DFT results

C6 Nb2 Ta3 Ti1 [#2], point defect Si_C (next to 2 Nb, 3 Ta and 1 Ti), 1 in 12 by DFT (r2SCAN) → density of states within about 0.4 eV of the Fermi level 0.323 states/eV per atom